Simulation summary

Within DFT-r2SCAN, a (11-21)-oriented Cu2Pd3Ba surface in P6/mmm, #191 (slab: large) is found to have a S adsorption energy (r2SCAN) of -2.74 eV.
Within DFT-r2SCAN, the (105) surface of Mn2Pd3 in I4/mmm (slab: large) is found to have a S adsorption energy (r2SCAN) of -1.75 eV.
The (103) surface of MoSi2-type Ti2Zn in I4/mmm (slab: large) was studied in DFT-r2SCAN, where its S adsorption energy (r2SCAN) equals -3.73 eV.
CoNdSi2 in Cmcm, #63 was studied in DFT-r2SCAN (remark: −2.30 eV and −2.39 eV on other faces), where its S adsorption energy (r2SCAN) equals -2.14 eV.
Pd5Si in C2/m, #12 was studied in DFT-r2SCAN (remark: −1.32 eV and −1.58 eV on other faces), where its S adsorption energy (r2SCAN) equals -1.614 eV.
a (001)-oriented NiPrSi2 surface in Cmcm, #63 (slab: large) was studied in DFT-r2SCAN, where its S adsorption energy (r2SCAN) equals -2.15 eV.
Within DFT-r2SCAN, Cu8YLi3 in P3m1, #156 (remark: −2.32 eV on another face) is found to have a S adsorption energy (r2SCAN) of -3.00 eV.
L21 InCu2La was studied in DFT-r2SCAN, where its S adsorption energy (r2SCAN) equals -3.712 eV.
a (10-10)-oriented AlMn8NbHf2 surface in P3m1, #156 (slab: large) was studied in DFT-r2SCAN, where its S adsorption energy (r2SCAN) equals -3.40 eV.
Within DFT-r2SCAN, Au3Pd2Ba in P6/mmm, #191 (remark: −1.65 eV on another face) is found to have a S adsorption energy (r2SCAN) of -1.92 eV.
a (311)-oriented AlFe4Zr surface in F-43m, #216 (slab: large) was studied in DFT-r2SCAN, where its S adsorption energy (r2SCAN) equals -3.21 eV.
a (100)-oriented Pd7Mn surface in Fm-3m, #225 (slab: large) was studied in DFT-r2SCAN, where its S adsorption energy (r2SCAN) equals -2.41 eV.